We ran HSE06 on cinnabar-type HgSe and found that its computed band-gap energy is 1.23 eV. In the lab, HgSe (F-43m) shows a band gap of 0.0 eV (zero-gap material).
We ran PW91 on defect chalcopyrite ZnGa2Se4 and found that its computed band-gap energy is 1.35 eV. As measured, it has a band gap of 2.2 eV (defect chalcopyrite, 298 K, approximate).
When orthorhombic Al3 Cu1 Ni1 Rh1 (space group Amm2, No. 38) is calculated with LDA, the computed band-gap energy is 0.00 eV.
When perovskite KTaO3 is calculated with rSCAN, the computed band-gap energy is 2.27 eV. As measured, it has a band gap of 3.5 eV (perovskite, approximate).
When rocksalt TlBr (under uniaxial strain of +2.4% in the [001] direction) is calculated with HSE06@PBE, the computed band-gap energy is 2.57 eV. Experimentally, unstrained TlBr (cubic, Pm-3m) has a band gap of 2.64 eV (4.2 K).
When monoclinic Ag5 Li3 O4 (space group C2/m, No. 12) (in the In3Ag5O4 lattice) is calculated with r²SCAN, the computed band-gap energy is 0.91 eV.
When rhombohedral Al1 Ga1 In2 S6 (space group R3, No. 146) (P = 2 GPa) is calculated with GW (G0W0@PBE), the computed band-gap energy is 1.62 eV.
We ran SCAN on rhombohedral Al3 Ga1 S6 (space group R3, No. 146) ((0001) plane strained biaxially by +1.6%) and found that its computed band-gap energy is 2.20 eV.